Calculated properties

Within r2SCAN meta-GGA, Ca3Tm2UN6 [C2/m] is found to have an E_form of -1.7 eV per atom.